Simulation summary

Crystal & Symmetry & System & Method & Remark & Result & experiment \\
\hline
VCoNiSi$_{6}$ & I4mm, No. 107 & - & r2SCAN meta-GGA & doubtful: it includes the strain energy of another functional's geometry & E$_{f}$ -0.3 eV per atom & - \\
Li$_{8}$Se$_{3}$SO$_{16}$ & P1, No. 1 & - & r2SCAN meta-GGA & - & E$_{f}$ -1.7 eV per atom & - \\
Sr$_{3}$Zr$_{2}$SnO$_{9}$ & Cmmm, No. 65 & - & PW91 & doubtful: it includes the strain energy of another functional's geometry & E$_{f}$ -3.0 eV per atom & - \\
LiMg$_{2}$Pt & Fm$\bar{3}$m, No. 225 & - & optB88-vdW & - & density of electronic states g(E) within roughly 0.4 eV on either side of the Fermi level 0.328 states/eV per atom & - \\
CuPt-ordered InGaSb$_{2}$(11$\bar{2}$0) surface & - & film thickness 9.1 Å & PBE+D3(BJ) & - & EA 3.9 eV & - \\
BaMn$_{2}$As$_{2}$(101) surface & I4/mmm, No. 139 & film thickness 3.7 Å & DFT (PBE) & not the ground state & average nearest-neighbor distance 2.549 Å; height difference between the highest and lowest nuclei in the film 2.578 Å; minimum nearest-neighbour distance 2.375 Å & - \\
BiNbC$_{2}$ & R3m, No. 160 & nanosheet, 1 monolayer & PBE+D3(BJ) & - & cleavage energy 0.5 J m-2 & - \\
PtPb & P63/mmc & (10-10) surface, 7.5 Å film & DFT (PBE) & - & vacuum work function 4.0 eV & - \\
PbSe & Cmcm, No. 63 & nanosheet, 1 monolayer & WC & - & valence band maximum below the vacuum level 4.5 eV & - \\
Cd3SSeTe & Imm2 & neutral Te-on-S antisite, 30-atom cell, from the pure elements & DFT-LDA & doubtful: it includes the strain energy of another functional's geometry & formation energy E$_{f}$ 0.2 eV & - \\
wurtzite AlAs & - & Te$_{As}$, 1 out of 18 & AM05 & doubtful: it includes the strain energy of another functional's geometry & ΔE$_{sub}$ 1.2 eV & - \\
SnPtS$_{4}$ & P2/m, No. 10 & S$_{Pt}^{0}$, -2.25% biaxial strain in the (001) plane ({10-10} of the parent hexagonal lattice), 24-atom supercell, relative to the pure elements & DFT (PBEsol) & doubtful: it includes the strain energy of another functional's geometry & formation energy E$_{f}$ 2.2 eV & - \\
PdTeSe(11$\bar{2}$0) surface & P3m1, No. 156 & film thickness 7.8 Å & DFT (PBEsol) & - & vacuum work function 4.8 eV & - \\
La$_{2}$ScInO$_{6}$ & P2$_{1}$/c, No. 14 & - & DFT (PBEsol) & - & directional harmonic mean hole mass ⟨1/m$_{h}$*⟩⁻¹ 1.154 m_e; Hill-averaged shear modulus G$_{H}$ 69.98 GPa; Young's modulus E in the Hill approximation 183.4 GPa & - \\
chalcopyrite ZnSnAs2 & I-42d & (110) surface, 8.3 Å film & DFT (PBE) & - & valence band maximum below the vacuum level 4.8 eV & - \\
m-HfO$_{2}$ & - & V$_{O}^{0}$ (4-fold site), 24-atom cell, O-rich growth conditions & SevenNet-0 (machine-learned potential) & - & formation energy E$_{f}$ 7.3 eV & - \\
CrOCl & Pmmn, No. 59 & nanosheet, 3-layer slab & r2SCAN+rVV10 & - & average nearest-neighbor distance 2.088 Å; vertical height h between the lowest and highest atoms 20.47 Å; mean interlayer d-spacing 7.704 Å & - \\
GeSi$_{3}$O$_{8}$ & C2/m, No. 12 & V$_{O}^{0}$ (site 1 of 3), 36-atom supercell & DFT (PBEsol) & - & average displacement of first-nearest-neighbor atoms away from the defect site -0.139 Å; maximum change in position of a host atom 0.620 Å & - \\
PdNb$_{2}$S$_{6}$ & C2/m, No. 12 & - & PBE+D3(BJ) & - & density of electronic states g(E) within roughly 0.2 eV on either side of the Fermi level 0.159 states/eV per atom & - \\
C15 MgZn$_{2}$ & Fd$\bar{3}$m, No. 227 & V$_{Zn}^{0}$, 24-atom supercell & rSCAN & - & density of electronic states g(E) within roughly 0.4 eV on either side of the Fermi level 0.274 states/eV per atom & - \\
PdPtSe$_{2}$S$_{2}$ & P$\bar{1}$, No. 2 & - & DFT-LDA & - & calculated E$_{gap}$ 0.4 eV & - \\
Ga$_{2}$AlP$_{2}$Sb & - & (11$\bar{2}$0)-oriented film, film thickness ~8 Å, plane indexed on the ordered lattice, Bi replacing the outermost Sb atoms & RPBE & - & valence band maximum below the vacuum level 4.7 eV & - \\
In$_{3}$P$_{2}$As & P3m1, No. 156 & V$_{In}^{0}$ (site 6 of 6), 36-atom supercell & DFT-LDA & - & average displacement of first-nearest-neighbor atoms away from the defect site -0.335 Å; maximum change in position of a host atom 0.576 Å & - \\
Bi$_{2}$Te$_{3}$ & R$\bar{3}$m, No. 166 & - & PBE+D3(BJ) & - & calculated minimum direct band gap 0.240 eV & smallest direct gap = 0.18 eV \\